DFT results

Q: What does HSE06 hybrid DFT give for a Zn atom (bonded to 4 O at 1.88 to 2.02 Å; 5.0 Å from the defect's centre; 6.9 Å into the amorphous InGaZn4O7 from the other interface) at N on O's site with added H (charge +6; 4.0 Å into the amorphous InGaZn4O7 from the interface) in a stack of amorphous HfO2 on amorphous InGaZn4O7 (remark: one small model of the interface; includes a wider rearrangement of the stack; an unsure alignment; atoms move off their sites)?
A: The intrinsic-atomic-orbital (IAO) charge of Zn (ground state) is 1.51 e.